Simulation summary

Q: What does r²SCAN+rVV10 give for the (2 1 0) surface plane of Ag2BaTe2 [Pnma]?
A: The γ_surf is 0.56 J/m2.

Q: What does r2SCAN give for the (1 1 4) surface plane of RuTa3 [P4/mmm]?
A: The γ_surf is 3.05 J/m2.

Q: What does r2SCAN give for the (0 0 1) surface plane of PbCa2NaSe3Br [Pmmm]?
A: The γ_surf is 0.28 J/m2.

Task: estimate the r2SCAN result for the (2 0 1) surface plane of YLiB4 [Cmmm].
Answer: γ_surf 1.17 J/m2